Computed values

According to DFT (PBEsol), hexagonal Mo3NbN4 (space group P-6m2) (P-6m2 order with 6% unlike pairs) (remark: doubtful: it includes the strain energy of another functional's geometry) has an E_rel (reference: P-6m2 ordering, 12% unlike pairs) of 0.160 meV/atom.